Calculated properties

At the r2SCAN+rVV10//rev-vdW-DF2 level, the reaction RuO(Cp)* → Ru(Cp)* + O* on Ru(0001) (remark: the same calculation in rev-vdW-DF2 missed its lab check) shows an activation barrier relative to the adsorbed reactant of 0.17 eV.

According to rev-vdW-DF2, the reaction Mo(CH3NCH2)(N(CH3)2)* → Mo(N(CH3)2)* + CH3NCH2* on Mo(110) (remark: this method missed its lab check) has an activation barrier relative to the adsorbed reactant of 0.98 eV.